Simulation summary

With PBE0-D3(BJ), we obtain for gaseous TaI4 a Ta-I distance (centre to ligand) of 2.612 Å, an intrinsic atomic orbital charge on the central Ta of 0.71 e and a Bader charge on the central Ta of 1.71 e. Calculations on the gas-phase insertion reaction of SiF2 with TaI5 giving Ta(SiF2I)I4 with ωB97X-D3(BJ) yield a Ta-I distance (reacting bond in the first reactant) of 2.61 Å, a Ta-I Mayer bond order (reacting bond in the first reactant) of 1.26 and a Hirshfeld charge on the Ta in the first reactant of 0.34 e. With ωB97X-D3(BJ), we obtain for the product complex for the gas-phase ligand-exchange reaction TaI5 + AlCl3 → TaClI4 + AlCl2I (singlet state) a Ta-I distance (bond that the reaction breaks) of 5.18 Å, a Ta-I Mayer bond order (bond that the reaction breaks) of 0.00, a Al-Cl distance (bond that the reaction breaks) of 2.22 Å, a Al-Cl Mayer bond order (bond that the reaction breaks) of 0.75, a Ta-Cl distance (bond that the reaction forms) of 2.60 Å and a Ta-Cl Mayer bond order (bond that the reaction forms) of 0.52. With PBE0-D3(BJ), we obtain for gaseous TaI2 (remark: a ground state's spin is unsure) a Ta-I distance (centre to ligand) of 2.628 Å, an intrinsic atomic orbital charge on the central Ta of 0.56 e and a Bader charge on the central Ta of 1.06 e. Calculations on the product-side complex on the gas-phase abstraction pathway from TaI5 + H to TaI4 + HI (multiplicity = 2) with ωB97X-D3(BJ) yield a Ta-I distance (bond that the reaction breaks) of 2.92 Å, a Ta-I Mayer bond order (bond that the reaction breaks) of 0.45, a H-I distance (bond that the reaction forms) of 1.62 Å and a H-I Mayer bond order (bond that the reaction forms) of 0.95. With ωB97X-D3(BJ), we obtain for the gas-phase abstraction TaI5 + CH3 → TaI4 + CH3I a Ta-I distance (reacting bond in the first reactant) of 2.61 Å, a Ta-I Mayer bond order (reacting bond in the first reactant) of 1.26 and a Hirshfeld charge on the Ta in the first reactant of 0.34 e. With ωB97X-D3(BJ), we obtain for the transition state of the gas-phase ligand exchange TaI5 + SiH3N(CH3)2 → Ta(N(CH3)2)I4 + SiH3I (on the singlet surface) a Ta-I distance (breaking bond) of 2.84 Å, a Ta-I Mayer bond order (breaking bond) of 0.68, a Si-N distance (breaking bond) of 2.16 Å, a Si-N Mayer bond order (breaking bond) of 0.46, a Ta-N distance (forming bond) of 2.18 Å and a Ta-N Mayer bond order (forming bond) of 0.66.